Simulation summary

At the TPSS level, neutral interstitial H in AlGaN3Sc in Cmc21, #36 (24-atom cell, chemical potentials of the pure elements) (remark: doubtful: it includes the strain energy of another functional's geometry) shows a defect formation enthalpy ΔH_f of 1.88 eV. According to r²SCAN, neutral interstitial O in AuCuSi in F-43m, #216 (24-atom cell, chemical potentials of the pure elements) (remark: doubtful) has a defect formation enthalpy ΔH_f of -1.24 eV. At the HSE level, a neutral Al vacancy (next to 12 Ti) in Ti8Al3 in C2/m (33-atom cell, Al-rich) (remark: doubtful: it includes the strain energy of another functional's geometry) shows a defect formation enthalpy ΔH_f of 3.82 eV. According to r²SCAN, a neutral N-site vacancy (site 1 of 3) in Hf5N5Ti in C2/m, #12 (33-atom cell, chemical potentials of the pure elements) (remark: doubtful) has a defect formation enthalpy ΔH_f of 3.57 eV.